First-principles data

* CH₃F(ads) on bare cubic-phase TaN(100), distorted, intact molecule, surface coverage 0.65 nm^-2: r2SCAN+rVV10 (remark: the thin slab distorts; the surface is metastable, as it has a lower form; at best metastable, as a reacted form is lower in r2SCAN+rVV10) length of the shortest adsorbate-to-surface F-Ta bond 2.31 Å, largest change in d(C–F) from the free to the adsorbed molecule 0.043 Å, largest change in d(C–H) from the free to the adsorbed molecule -0.004 Å